Compound & Space group & System & Functional & Calculated direct gap E_g,dir [eV] \\
\hline
carbon dioxide & P6_222, hexagonal & - & HSE06@PBE & 8.633 \\
GaInSSe & P-6m2, hexagonal & +2% biaxial strain parallel to (0001), zero out-of-plane strain & HSE06@PBE & 0.951 \\
In8SeSTe6 & Cmm2, orthorhombic & +3% axial strain in the [010] direction & HSE06 & 0.445 \\
Rb2PbSnI6 & P4/mmm & on the lattice of Cs2PbSnI6 & PBEsol+D3(BJ) & 0.795 \\
Ga3InTe2Se2 & P3m1, trigonal & biaxial ε_∥ = +1%, (0001) plane & r2SCAN+rVV10 & 0.465 \\
Y3ScO6 & R3 & - & GW (G0W0@PBE) & 6.238 \\
BiVLi2O6 & R3, rhombohedral & in the Li2NbBiO6 lattice & B3LYP & 2.767 \\
AuRbSe & Cmcm, orthorhombic & shear strain of +4.5% between the [001] and [010] directions & PBE0@PBE & 3.519 \\